PBEsol gives the band of the antisymmetric C-H stretch of CH3 bonded to O (4 modes per cell) at the reacting site after the step O-Hf(OMe)3* → O-HfH(OMe)2* + H2C=O (earlier: Hf(OMe)4 monomer binds at O-H and loses OMe as MeOH) on α-cristobalite SiO<sub>2</sub>(101) slab bearing 4.9 single silanols (≡Si-OH) per square nanometer of surface (1.6 nm² per periodic cell) (remark: not checked against measurements; another conformer than in r2SCAN+rVV10; the product may have lower forms) an out-of-plane IR intensity per cell of 28 km/mol.

ωB97M-V/SMD//B3LYP-D4 predicts that the transition state in the aqueous cleavage of the Hf-O bond of Hf(OSiH3)2(OH)-OSiH3 (a cluster model of a silicate of Hf) by acid hydrolysis with H3O⁺ (3 further explicit waters, etchant at 1 mol/L, hydrolysis; at this point: Hf-O breaks) has a Wiberg bond index of the Hf–O bond to the leaving group of 0.11, an IAO net charge q(Hf) of the central atom of 1.74 e and a q<sub>IAO</sub>(leaving O) of -0.87 e.

PBEsol gives Ge at the Cu(111)/TaN(0001) coincidence interface with N-terminated WC-type TaN (interfacial solute density of one atom per 0.66 nm², 4:3 surface cells in coincidence at 30°, TaN side strained by -0.6% and -0.6%) (remark: the same calculation in r2SCAN missed its lab check; an idealized interface, with no sites tried inside the TaN; the fracture surfaces are metastable) a change in ideal work of separation per segregant atom, Rice-Wang thermodynamic model, segregant on the Cu fracture surface (negative if embrittling) of -0.71 eV.

r2SCAN gives an O atom (bonded to 3 Ga; 2.67 Å from the defect) at an O vacancy holding one H (charge -1; as H on metal; the missing O was bonded to 3 Ga; nearest metals Ga at 1.5 Å, Ga at 1.5 Å, Ga at 1.8 Å, Ga at 3.3 Å and Ga at 3.5 Å) in Ga-Zn-O in the amorphous phase (Ga:Zn at. ratio 5:1) (remark: not checked against measurements; a learned potential made the glass; metals trap two of the electrons; without the cell's charged background, about 0.2 eV higher per unit of positive charge; with the core hole its sign may differ) a ΔE<sub>B</sub>(O 1s, initial state) with respect to the pristine-film O average of 0.29 eV and a change in the atom's initial-state O 1s binding energy on introducing the defect of -0.24 eV.

DD-r2SCAN gives the Sn<sub>Hf</sub>-Cu<sub>i</sub> associate in monoclinic HfO<sub>2</sub> in P2<sub>1</sub>/c, No. 14 (lowest formation energy configuration for each q) (remark: not checked against measurements) a charge-state transition level (+1/+2) referenced to the VBM of 3.07 eV, a pressure coefficient of ε(+2/+1) − E<sub>V</sub> of 1 meV/GPa and a pressure derivative of the (+2/+1) level depth below the conduction-band minimum of 6 meV/GPa.

r2SCAN molecular dynamics predicts that one impact of a neutral 25 eV Ne atom on F- and NH-containing amorphous Si<sub>3</sub>N<sub>4</sub> after atomic rearrangement (impinging normally, impact parameters 1.77 Å (H, 0.7 Å above the top) and 1.30 Å (N, at the top), slab 0 K, depth below the host's uppermost atom, negative if above) (remark: one trajectory, not a mean; a learned potential made the glass) has a depth of the projectile at t = 0.8 fs of -2.82 Å, a depth of the projectile at t = 5 fs of -2.17 Å, a depth of the projectile at t = 9.3 fs of -1.52 Å, a depth of the projectile at t = 13.7 fs of -0.88 Å, a depth of the projectile at t = 18.6 fs of -0.25 Å and a depth of the projectile at t = 23.5 fs of 0.20 Å.

r2SCAN predicts that (Al, W)-codoped t-HfO<sub>2</sub> (P42/nmc) with dopants on 12.5% and 6.25% of cation sites, respectively (zero stress, one Hf<sub>26</sub>Al<sub>4</sub>W<sub>2</sub>O<sub>64</sub> special quasirandom structure (SQS)) (remark: not checked against measurements; the tetragonal cell is distorted, and is tetragonal only on average) has a direction-averaged optical permittivity of 4.63.

optB88-vdW on rev-vdW-DF2 geometries predicts that an ordered monolayer of the amine C6H7N (R-NH2 → RNH2*, R = phenyl) on clean palladium (111) surface (4.36 molecules/nm², 2 per cell) (remark: this kind of calculation missed its lab check; r2SCAN+rVV10's magnetism here may be an artefact; such changes were mostly too negative; noisy by about 0.05 eV; not every molecule is bonded to the surface) has a Φ<sub>coated</sub> − Φ<sub>uncoated</sub> of -1.74 eV.